Calculated properties

Calculations on MoLiRbO4 [P31c, trigonal] with r²SCAN yield an E_form of -2.4 eV atom⁻¹. Calculations on TiHfYKO6 [F-43m, cubic] with HSE (remark: doubtful: it includes the strain energy of another functional's geometry) yield an E_form of -3.1 eV atom⁻¹.